Computed values

With r2SCAN, we obtain for trigonal MgCdZn$_2$Te$_4$ (No. 156) an atomic volume of 31.5 Å^3/atom.
With PET-OMat-S+D3(BJ) (machine-learned potential), we obtain for monoclinic CaCuAuSiSe$_4$ (No. 5) an atomic volume of 22.2 Å^3/atom.
Calculations on Rb2SrSn2Se4 (C2/m) with PBEsol yield an atomic volume of 32.1 Å^3/atom.
Calculations on monoclinic KGaSe$_2$ (No. 15) with PBEsol yield an atomic volume of 29.1 Å^3/atom.